Calculated properties

We ran ωB97M-V/SMD//B3LYP-D4 on the NH₃-mediated splitting of the Al–O bond in the Al(OH)₂(H₂O)-OSi(OH)₃ cluster model of aluminum silicate in aqueous media (3 additional explicit water molecules, 1 M etchant, pathway in which the metal first binds the incoming group) (remark: this method missed its lab check; includes the metal's uptake of water; the metal may hold too few waters; forms with a further bridge, which can be much lower, were left out) and found that its electronic energy of the reactant complex relative to the separated reactants is -116.9 kJ/mol, its electronic energy of the first transition state relative to the separated reactants (Al-N forms) is -62.3 kJ/mol, its electronic energy of the first intermediate relative to the separated reactants (with the bond whole and a new group other than water on the metal) is -94.2 kJ/mol, its electronic energy of the second transition state relative to the separated reactants (2 H transfers) is -57.6 kJ/mol, its electronic energy of the second intermediate relative to the separated reactants (with the bond whole and a new group other than water on the metal) is -75.3 kJ/mol and its electronic energy of the third transition state relative to the separated reactants (Al-O breaks) is -65.2 kJ/mol. When the splitting of the silicon–nitrogen bond of Si(OH)₂-NH in the Si(OH)₂NH(SiH₂NH) ring, a molecular model of silicon nitride, on reaction with HF in water (3 extra explicit H2O, [etchant] = 1 M, direct route, no adduct) is calculated with ωB97M-V/SMD//B3LYP-D4 (remark: this method missed its lab check), the electronic energy of the reactant complex relative to the separated reactants is -54.3 kJ/mol, the electronic energy of the transition state relative to the separated reactants (Si-F forms and Si-N breaks) is -45.0 kJ/mol and the electronic energy of the product complex relative to the separated reactants is -170.4 kJ/mol. When Si–N bond scission in Si(NH₂)₃-NHBH₂, a molecular model of SiBN, via acidic hydrolysis with H₃O⁺ in water (extra explicit waters: 3, etchant: 1 M, mechanism: associative) is calculated with ωB97M-V/SMD//B3LYP-D4 (remark: this method missed its lab check), the electronic energy of the reactant complex relative to the separated reactants is -86.5 kJ/mol, the electronic energy of the first transition state relative to the separated reactants (Si-O forms) is -76.5 kJ/mol, the electronic energy of the first intermediate relative to the separated reactants (adduct) is -102.3 kJ/mol, the electronic energy of the second transition state relative to the separated reactants (3 H transfers) is -67.9 kJ/mol, the electronic energy of the second intermediate relative to the separated reactants (adduct) is -168.3 kJ/mol and the electronic energy of the third transition state relative to the separated reactants (Si-O forms and 2 H transfers) is -93.7 kJ/mol. When the reaction of HF₂⁻ with GeH(GeH₃)₂-H (a germanium cluster model) in water that breaks the Ge–H bond (no further explicit waters, etchant at 1 mol/L, direct path with no adduct) is calculated with ωB97M-V/SMD//B3LYP-D4 (remark: this method missed its lab check; with so few waters the separated reactants lie too high, so the etchant seems too reactive), the electronic energy of the reactant complex relative to the separated reactants is -6.1 kJ/mol, the electronic energy of the transition state relative to the separated reactants (Ge-F forms, Ge-H breaks and H transfer) is 93.4 kJ/mol and the electronic energy of the product complex relative to the separated reactants is -2.8 kJ/mol. When the reaction in water in which peracetic acid oxidizes the Si–Si bond of SiH(OH)₂–SiH₃ (a molecular model of silicon) (3 additional explicit water molecules, 1 M etchant, stepwise oxidation) is calculated with ωB97M-V/SMD//B3LYP-D4 (remark: this method missed its lab check), the electronic energy of the reactant complex relative to the separated reactants is -44.2 kJ/mol, the electronic energy of the first transition state relative to the separated reactants (Si-O forms and H transfer) is 7.5 kJ/mol, the electronic energy of the intermediate relative to the separated reactants (adduct) is 1.3 kJ/mol, the electronic energy of the second transition state relative to the separated reactants (Si-O forms, Si-Si breaks, O-O breaks and H transfer) is 6.9 kJ/mol and the electronic energy of the product complex relative to the separated reactants is -609.1 kJ/mol. When the aqueous oxidation of the Si-Si bond of SiH3-SiH3 (a cluster model of silicon) by peracetic acid with HF (extra explicit H2O: 3, etchant: 1 M and preassociated, oxidation: single-step) is calculated with ωB97M-V/SMD//B3LYP-D4 (remark: this method missed its lab check), the electronic energy of the reactant complex relative to the separated reactants is -15.6 kJ/mol, the electronic energy of the transition state relative to the separated reactants (2 Si-O bonds form, Si-Si breaks, O-O breaks and 4 H transfers) is 76.4 kJ/mol and the electronic energy of the product complex relative to the separated reactants is -541.4 kJ/mol. We ran ωB97M-V/SMD//B3LYP-D4 on the aqueous oxidation of the Si-H bond of Si(OSiH3)3-H (a cluster model of silicon's native oxide) by H2O2 with H3O⁺ (3 further explicit waters, etchant at 1 mol/L, its parts already together, multistep oxidation) (remark: this method missed its lab check) and found that its electronic energy of the reactant complex relative to the separated reactants is -31.1 kJ/mol, its electronic energy of the first transition state relative to the separated reactants (Si-O forms and 2 H transfers) is 27.2 kJ/mol, its electronic energy of the intermediate relative to the separated reactants (adduct) is 13.5 kJ/mol, its electronic energy of the second transition state relative to the separated reactants (H-O forms, Si-H breaks, O-O breaks and 2 H transfers) is 73.7 kJ/mol and its electronic energy of the product complex relative to the separated reactants is -501.2 kJ/mol. We ran ωB97M-V/SMD//B3LYP-D4 on rupture of the silicon–oxygen bond of the low-k organosilicate model compound Si(OSiH₃)(CH₃)₂-OSiH₃ by the combined action of HF and H₃O⁺ in an aqueous medium (direct reaction with 1 M pre-associated etchant without forming an adduct, 3 extra explicit solvent waters) (remark: this method missed its lab check) and found that its electronic energy of the reactant complex relative to the separated reactants is -37.0 kJ/mol, its electronic energy of the transition state relative to the separated reactants (Si-F forms, Si-O breaks and 3 H transfers) is 13.3 kJ/mol and its electronic energy of the product complex relative to the separated reactants is -55.7 kJ/mol.